First-principles data

Calculations on Pb (space group No. 139) with rVV10 yield an average DOS within approximately ±0.2 eV of the Fermi level of 0.571 states/eV per atom and a mean Fermi velocity ⟨vF⟩ of 13.03 10⁵ m/s.
With r²SCAN, we obtain for L12 TiRh3 (shear strain of +3.6% between the [110] and [001] directions) an average DOS within approximately ±0.2 eV of the Fermi level of 0.872 states/eV per atom, a mean Fermi velocity ⟨vF⟩ of 4.201 10⁵ m/s, an energy difference ΔE with respect to the unstrained lattice of 9.989 meV per atom and a shear stress σs of 6.412 GPa.
Calculations on Ag5 Ni1 Rh4 (space group No. 156) with PBEsol yield an average DOS within approximately ±0.2 eV of the Fermi level of 1.064 states/eV per atom, a spin polarisation near the Fermi level of -15.09 % and a largest on-site spin moment of 0.711 μ_B.
With MS-B86bl, we obtain for Lu3 O1 (space group No. 193) an average DOS within approximately ±0.2 eV of the Fermi level of 0.893 states/eV per atom.